Computed values

glassy Si31As24Se45
functional: r2SCAN+rVV10
remark: a learned potential made the glass; this method failed its lab check; its conductivities tend to be low
harmonic Allen-Feldman heat conductivity at 300 K: 0.170 W/(m·K)
coefficient of thermal diffusivity at 300 K: 0.132 mm²/s